{"formula": "CoAs", "sg": "Pnma, no. 62", "case": "+1.5% biaxial strain in the (001) plane", "xc": "PBE", "electronic DOS in a window of about ±0.2 eV centered on the Fermi energy [states/eV per atom]": 0.622, "spin polarisation near the Fermi level [%]": 5.95, "largest on-site spin moment [μB]": 0.195, "strain energy Es [meV atom⁻¹]": 5.122, "average in-plane normal stress (+ tensile, − compressive) [GPa]": 3.837}
{"formula": "Ag2PbSbI", "sg": "P3m1", "xc": "LDA", "cell volume per atom [Å³ per atom]": 28}
{"formula": "ordered TiPtGe0.5Si0.5", "sg": "Pmn2_1, no. 31", "xc": "revTPSS", "remark": "doubtful: it includes the strain energy of another functional's geometry", "E_form [eV atom⁻¹]": -1.0}
{"formula": "RbAlSiO4", "sg": "P6_3, no. 173", "case": "+3% uniaxial strain along [11-20]", "xc": "PBE", "effective mass of electrons [m₀]": 0.46}
{"formula": "ordered Ga0.5In0.5CuO2", "sg": "P-3m1, no. 164", "xc": "PBE", "cell volume per atom [Å³ per atom]": 13}
{"formula": "InBSb2", "sg": "R3m, no. 160", "xc": "PBEsol", "electronic DOS in a window of about ±0.2 eV centered on the Fermi energy [states/eV per atom]": 0.216, "average vF [10⁵ m/s]": 4.666}
{"formula": "Ga6PN5", "sg": "P31m, no. 157", "case": "+1.5% biaxial strain in the (0001) plane", "xc": "r2SCAN", "⟨ε∞⟩": 6.514}
{"formula": "B6N5P", "sg": "Cm, no. 8", "case": "-0.8% biaxial strain in the (001) plane", "xc": "rev-vdW-DF2", "lattice parameter along the a axis [angstrom]": 13.04, "unit-cell parameter b [angstrom]": 2.555, "c lattice constant [angstrom]": 8.569, "calculated density [g/cm³]": 2.127, "avg. NN distance rNN [angstrom]": 1.477, "shortest B–neighbor distance in the first coordination shell [angstrom]": 1.416}
{"formula": "AuBiSSe", "sg": "R3m, no. 160", "case": "at 3 GPa", "xc": "SevenNet-0 (machine-learned potential)", "cell volume per atom [Å³ per atom]": 29}
{"formula": "Zr6GaSn", "sg": "P-6m2, no. 187", "case": "on the lattice of Ti6GaSn", "xc": "PBE", "electronic DOS in a window of about ±0.2 eV centered on the Fermi energy [states/eV per atom]": 0.562}
{"formula": "SnGeO4", "sg": "P21/c", "case": "-0.5% biaxial strain in the (001) plane", "xc": "revPBE+D3", "reciprocal of the direction-averaged inverse hole effective mass [m₀]": 1.554}
{"formula": "ordered Hf0.5Ti0.5Si", "sg": "Cmmm, no. 65", "xc": "PBEsol", "calculated density [g/cm³]": 7.521, "avg. NN distance rNN [angstrom]": 2.630, "lattice parameter along the a axis [angstrom]": 3.742, "unit-cell parameter b [angstrom]": 4.397, "c lattice constant [angstrom]": 7.582, "mean bond length between the Si site and its 12 nearest neighbours [angstrom]": 2.818}